DFT results

r2SCAN+SOC run on PtSiTi (Pnma, No. 62), Nb_Ti center, 1-in-8 replacement finished: substitution energy = 0.61 eV
SevenNet-l3i5 (machine-learned potential) run on Ga₅IrZr (P4/mmm, No. 123), Ge_Ga center (12-fold site), 1-in-20 replacement finished: substitution energy = 0.37 eV
r²SCAN run on Ba₃O₅Si (I4/mcm, No. 140), Na_Ba center (10-fold site), 1-in-12 replacement finished: substitution energy = 4.51 eV
DFT-LDA run on In₃Ti₅ (P6₃/mcm, No. 193), Pb_In center, 1-in-12 replacement (remark: doubtful: it includes the strain energy of another functional's geometry) finished: substitution energy = -0.26 eV
TM run on AsS (P2₁2₁2₁, No. 19), Se_S center (site 1 of 2), 1-in-16 replacement (remark: doubtful: it includes the strain energy of another functional's geometry) finished: substitution energy = 0.17 eV
r²SCAN run on Cl₂LiRb (Cmcm, No. 63), S_Cl center (4-fold site), 1-in-24 replacement finished: substitution energy = 3.23 eV
HSE run on RaCd2Sb2 (P-3m1), Ag substituting for Cd, 1 in 12 (remark: doubtful: it includes the strain energy of another functional's geometry) finished: substitution energy = 0.84 eV
r²SCAN run on CoNiCuSi (F-43m), Ir substituting for Co, 1 in 8 (remark: doubtful) finished: substitution energy = -0.33 eV
optB88-vdW run on BiS₄ScTl₂ (P2/m, No. 10), Se_S center (6-fold site), 1-in-16 replacement (remark: doubtful: it includes the strain energy of another functional's geometry) finished: substitution energy = 0.40 eV
r²SCAN run on Cd₆SSe₂Te₃ (Cm, No. 8), Ga_Cd center (site 5 of 6), 1-in-18 replacement (remark: doubtful) finished: substitution energy = 1.22 eV
r2SCAN+rVV10 run on 2H-S₂Sn (P-3m1, No. 164), Mn_Sn center, 1-in-9 replacement finished: substitution energy = -0.48 eV
r²SCAN run on LiO₈W₂Yb (P2/c, No. 13), N_O center (site 1 of 4), 1-in-32 replacement (remark: doubtful: it includes the strain energy of another functional's geometry) finished: substitution energy = 5.82 eV
r2SCAN+SOC run on AgCuGeHgTe₄ (I-4, No. 82), Ga_Ge center, 1-in-4 replacement (remark: doubtful: it includes the strain energy of another functional's geometry) finished: substitution energy = -0.86 eV
rVV10 run on Bi₃InTe₆ (Cm, No. 8), Sb_Bi center (site 3 of 3), 1-in-9 replacement finished: substitution energy = 0.26 eV
PET-OMat-S (machine-learned potential) run on stannite Cu2HgGeS4 (I-42m), Pt substituting for Cu, 1 in 8 finished: substitution energy = 1.43 eV
r²SCAN run on CuHf2Bi3 (P-4m2), Zn substituting for Cu, 1 in 4 finished: substitution energy = -0.42 eV